First-principles data

BaSrGeSe$_{4}$ in P2$_{1}$/m, substitutional Bi on the Ge site, 1/4 substitution; HSE06; computed maximum bandgap in the neighbourhood of the Fermi energy 1.227 eV; computed occupied-unoccupied gap 0.670 eV; total spin moment per cell 1 μB; maximum site-projected spin moment 0.214 μB
Mg$_{3}$Sc$_{3}$CuGe$_{2}$ in P31m, substitutional Sb on the Ge site, 1/6 substitution; MACE-MPA-0 (machine-learned potential); substitution energy E$_{sub}$ 0.05 eV